DFT results

With HSE06-D3(BJ), we obtain for the band of the Si-O stretch of OH bonded to Si (mixed with the motion of the slab's own bonds; the lower in wavenumber of 2 such; 2 modes per cell) at the reacting site after the step O-SiMe3* + SiCl4 → O-SiCl3* + SiMe3Cl (earlier: SiMe3(NMe2) binds at O-H and loses NMe2 as HNMe2) on (101)-oriented alpha-cristobalite SiO2 with 4.9 Q3 Si-OH surface sites per nm² (1.6 nm² per periodic cell) (remark: the product may have lower forms) a bond length averaged over the stretching bonds of 1.624 Å.